First-principles data

compound	symmetry	theory	remark	top optical phonon [cm⁻¹]
sodium praseodymium osmium oxide NaPr2OsO6	P21/c, #14	DFT-r2SCAN	without LO-TO splitting	704
Ca3TeSe2	P-3m1, #164	r2SCAN+rVV10	without LO-TO splitting	251